First-principles data

harmonic transition-state theory on optB88-vdW//rev-vdW-DF2 predicts that the reaction Rh(acac)(CO)2* → Rh(acac)(CO)* + CO* on Rh(111) precovered with 10.2 H per nm² (1.57 nm² cell, acac: acetylacetonate) (remark: the same calculation in rev-vdW-DF2 missed its lab check on clean surfaces' barriers; may be too fast, as any rise to the separated fragments isn't counted) has a log10 of the rate constant of the forward reaction in s⁻¹ at 200 °C of 10.0, a log10 of the rate constant of the forward reaction in s⁻¹ at 300 °C of 10.6, a log10 of the rate constant of the forward reaction in s⁻¹ at 400 °C of 11.0 and a log10 of the reactive sticking coefficient at 300 °C, neglecting site blocking by the layer of 0.0.
harmonic transition-state theory on r2SCAN+rVV10//rev-vdW-DF2 predicts that the reaction MoO(NH2)Cl* → MoO(NH)Cl* + H* on Mo/N-terminated β-Mo2N(001) (remark: the same calculation in rev-vdW-DF2 missed its lab check on barriers) has a log10 of the rate constant of the forward reaction in s⁻¹ at 200 °C of -1.6, a log10 of the rate constant of the forward reaction in s⁻¹ at 300 °C of 1.0, a log10 of the rate constant of the forward reaction in s⁻¹ at 400 °C of 2.8 and a log10 kb (s⁻¹ per site, unit coverages) at 300 °C of 2.2.
harmonic transition-state theory on r2SCAN+rVV10//rev-vdW-DF2 gives the surface reaction Ti(HI)NI_ads → TiNI_ads + HI_ads at the N/Ti-terminated (100) surface of TiN (remark: the same calculation in rev-vdW-DF2 missed its lab check on barriers) a log10 of the rate constant of the forward reaction in s⁻¹ at 200 °C of 8.8, a log10 of the rate constant of the forward reaction in s⁻¹ at 300 °C of 9.5, a log10 of the rate constant of the forward reaction in s⁻¹ at 400 °C of 9.9 and a log10 kb (s⁻¹ per site, unit coverages) at 300 °C of 11.9.
harmonic transition-state theory on r2SCAN+rVV10//rev-vdW-DF2 gives the reaction MoOF4* → MoOF3* + F* on Mo(111) (remark: the same calculation in rev-vdW-DF2 missed its lab check on barriers; it probably has a faster way to split) a log10 of the rate constant of the forward reaction in s⁻¹ at 200 °C of 12.6, a log10 of the rate constant of the forward reaction in s⁻¹ at 300 °C of 12.6, a log10 of the rate constant of the forward reaction in s⁻¹ at 400 °C of 12.7, a log10 kb (s⁻¹ per site, unit coverages) at 300 °C of 1.9 and a reactive sticking coefficient at 300 °C (log10) of 0.0.
harmonic transition-state theory on rev-vdW-DF2 predicts that CH3CH(CH3)NC(CH3)N(ads) → CH3C(CH3)NC(CH3)N(ads) + H(ads) on CoSi(100) with mixed Co/Si termination (remark: this method missed its lab check on barriers) has a log10 of the rate constant of the forward reaction in s⁻¹ at 200 °C of 6.3, a log10 of the rate constant of the forward reaction in s⁻¹ at 300 °C of 7.6, a log10 of the rate constant of the forward reaction in s⁻¹ at 400 °C of 8.5 and a log10 kb (s⁻¹ per site, unit coverages) at 300 °C of 9.6.
harmonic transition-state theory on RPBE//rev-vdW-DF2 predicts that the reaction cyclo[CH(SiH2)CHCHCHCH]* → cyclo[CH(SiH)CHCHCHCH]* + H* on Ni/Si-terminated NiSi(010) (axes b < a < c) has a log10 of the rate constant of the forward reaction in s⁻¹ at 200 °C of 11.8, a log10 of the rate constant of the forward reaction in s⁻¹ at 300 °C of 12.1, a log10 of the rate constant of the forward reaction in s⁻¹ at 400 °C of 12.2 and a log10 kb (s⁻¹ per site, unit coverages) at 300 °C of 9.1.
harmonic transition-state theory on r2SCAN+rVV10//rev-vdW-DF2 predicts that Al(CH3)Cl(ads) → Al(CH3)(ads) + Cl(ads) on NiAl(110) with mixed Al/Ni termination (remark: the same calculation in rev-vdW-DF2 missed its lab check on barriers; no saddle was found on the path) has a log10 of the rate constant of the forward reaction in s⁻¹ at 200 °C of 9.9, a log10 of the rate constant of the forward reaction in s⁻¹ at 300 °C of 10.6 and a log10 of the rate constant of the forward reaction in s⁻¹ at 400 °C of 11.1.
harmonic transition-state theory on r2SCAN+rVV10//rev-vdW-DF2 predicts that the reaction MoCl4* + SiH3* → MoCl3* + SiH3Cl* on Si-terminated hexagonal MoSi2(10-11) (remark: the same calculation in rev-vdW-DF2 missed its lab check on barriers; the surface itself rearranges; a much lower path may exist; further bonds break past the saddle) has a log10 of the forward rate coefficient in s⁻¹ per surface site at 200 °C, for unit coverages of the reactants of -8.0, a log10 of the forward rate coefficient in s⁻¹ per surface site at 300 °C, for unit coverages of the reactants of -4.4, a log10 of the forward rate coefficient in s⁻¹ per surface site at 400 °C, for unit coverages of the reactants of -2.0 and a log10 kb (s⁻¹ per site, unit coverages) at 300 °C of -3.7.